First-principles data

At the r²SCAN level, a (100) slab of Ti5HfN6 (C2/m) (thickness t = 12.9 Å) shows a surface formation energy of 1.8 J m⁻². At the r²SCAN level, a (100) slab of Ga5NP3As (Imm2) (thickness t = 7.5 Å) shows a surface formation energy of 0.8 J m⁻². According to SevenNet-0 (machine-learned potential), a (11-20) slab of MnSb (manganese antimonide) (P6_3/mmc) (thickness t = 4.0 Å) has a surface formation energy of 0.7 J m⁻². According to r²SCAN, a (110) slab of IrLaP (I4_1md) (thickness t = 7.3 Å) (remark: doubtful: it includes the strain energy of another functional's geometry) has a surface formation energy of 1.2 J m⁻². At the r²SCAN+rVV10 level, a (11-20) slab of AlBNSb (P3m1) (thickness t = 3.4 Å) (remark: doubtful: it includes the strain energy of another functional's geometry) shows a surface formation energy of 0.4 J m⁻². According to PBEsol, a (100) slab of Si5C (Imm2) (thickness t = 3.5 Å) has a surface formation energy of 1.1 J m⁻². At the LDA level, a (11-20) slab of WP (tungsten phosphide) (P-6m2) (thickness t = 6.4 Å) (remark: doubtful: it includes the strain energy of another functional's geometry) shows a surface formation energy of 2.8 J m⁻². According to WC, the (001) surface of rock-salt PbSe (Fm-3m) (9.2 Å film) (remark: doubtful: it includes the strain energy of another functional's geometry) has a surface formation energy of 0.3 J m⁻². According to RPBE, the (10-10) surface of PtCuSn2 (P-3m1) (3.5 Å film) (remark: doubtful: it includes the strain energy of another functional's geometry) has a surface formation energy of 0.7 J m⁻². According to PET-MAD-S 1.6 (machine-learned potential), the (010) surface of Sc4AlInN6 (Pmmn) (14.2 Å film) has a surface formation energy of 2.9 J m⁻². According to PET-OMat-S (machine-learned potential), a (110) slab of B2 cesium iodide (thickness t = 12.7 Å) has a surface formation energy of 0.1 J m⁻². At the PET-OMat-S (machine-learned potential) level, a (100) slab of BiSr2 (I4/mmm) (thickness t = 7.5 Å) shows a surface formation energy of 0.4 J m⁻². At the RPBE level, a (11-20) slab of CaSrBr4 (R-3m) (thickness t = 10.4 Å) (remark: doubtful: it includes the strain energy of another functional's geometry) shows a surface formation energy of 0.1 J m⁻². At the BLYP level, a (111) slab of bcc molybdenum (thickness t = 6.3 Å) shows a surface formation energy of 2.5 J m⁻². Experiment gives Mo (Im-3m) a mean surface energy of 1.96 J/m² (at melting point). At the MACE-MPA-0 (machine-learned potential) level, a (110) slab of MnCo (Pm-3m) (thickness t = 6.0 Å) shows a surface formation energy of 2.1 J m⁻². At the r²SCAN level, a (010) slab of PtGeO3 (Cc) (thickness t = 5.9 Å) (remark: doubtful: it includes the strain energy of another functional's geometry) shows a surface formation energy of 1.4 J m⁻². At the PW91 level, a (100) slab of MgHg2S2Se (I-4m2) (thickness t = 8.4 Å) (remark: doubtful: it includes the strain energy of another functional's geometry) shows a surface formation energy of 0.2 J m⁻². At the PBE level, the (0001) surface of hexagonal Na3Sb (P63/mmc) (4.7 Å film) (remark: doubtful: it includes the strain energy of another functional's geometry) shows a surface formation energy of 0.3 J m⁻². At the PBE level, a (100) slab of B31 nickel monosilicide (thickness t = 13.0 Å) shows a surface formation energy of 2.1 J m⁻². At the WC level, a (0001) slab of Cu3AuO2 (R-3m) (thickness t = 5.8 Å) (remark: doubtful: it includes the strain energy of another functional's geometry) shows a surface formation energy of 0.7 J m⁻². According to r²SCAN+rVV10, a (001) slab of o-zirconium ruthenium phosphide (thickness t = 10.9 Å) has a surface formation energy of 2.7 J m⁻². At the CHGNet 0.3.0 (machine-learned potential) level, the (10-10) surface of HfZrN2 (R-3m) (3.7 Å film) shows a surface formation energy of 1.4 J m⁻². According to optB88-vdW, a (10-10) slab of PtSb2 (platinum diantimonide) (P-3m1) (thickness t = 10.4 Å) (remark: doubtful: it includes the strain energy of another functional's geometry) has a surface formation energy of 0.8 J m⁻². At the PBEsol level, a (10-10) slab of MgSr2H6 (P-3m1) (thickness t = 4.7 Å) shows a surface formation energy of 0.8 J m⁻².